Simulation summary

Calculations on RbCO in I4/mmm with HSE yield a computed band gap E_g of 3.56 eV.
Calculations on TaWCo3 in Cc with GAM yield a near-Fermi-level density of states (DOS, window half-width ≈ 0.2 eV) of 0.875 states/eV per atom.
Calculations on ScCu4Sb2 in P42/mnm with r²SCAN yield an average volume per atom of 16.9 Å^3/atom.
With r²SCAN+D3(BJ), we obtain for C7H6N4S in P-1 a lattice parameter a of 3.818 Å, a unit-cell edge length b of 8.582 Å, a unit-cell edge length c of 11.80 Å, a mass per unit volume of 1.544 g/cm^3 and an average nearest-neighbour interatomic distance of 1.228 Å.